- BaSr$_{5}$ZrO$_{8}$ in No. 71: r²SCAN mean distance from Ba to its 6 nearest neighbours 2.648 Å
- BaSrBi$_{2}$O$_{5}$ in No. 62: r²SCAN mean distance from Ba to its 6 nearest neighbours 2.736 Å
- Ba$_{2}$Sn$_{3}$O$_{8}$ in No. 12: r²SCAN mean distance from Ba to its 6 nearest neighbours 2.697 Å
- ordered Ba$_{3.5}$Sr$_{0.5}$PbTe$_{5}$ in No. 38: HSE mean distance from Ba to its 6 nearest neighbours 3.470 Å
- Ba3STeSe in No. 10: r²SCAN mean distance from Ba to its 6 nearest neighbours 3.359 Å
- ordered Ba$_{0.5}$Sr$_{0.5}$Bi$_{2}$S$_{6}$ in No. 12: HSE mean distance from Ba to its 6 nearest neighbours 3.159 Å, mean distance from Sr to its 6 nearest neighbours 3.091 Å
- BaSrSI$_{2}$ in No. 1: HSE06+D3 mean distance from Ba to its 6 nearest neighbours 3.305 Å